Calculated properties

compound & symmetry & method & lowest optical-branch frequency at the BZ center (negative for an imaginary mode) [1/cm] \\
\hline
In$_6$PN$_5$ & P31m, #157 & DFT-PBEsol & 74.39 \\
LiCo$_2$Sn & Fm-3m, #225 & DFT-PBEsol & 200.0 \\